DFT results

## Hg5SSe2Te2 in #160
rVV10 results
calculated band gap: 0.00 eV

## CdZnTe2 in #8
mBEEF results
remark: doubtful: it includes the strain energy of another functional's geometry
formation energy from the elements: -0.53 eV/atom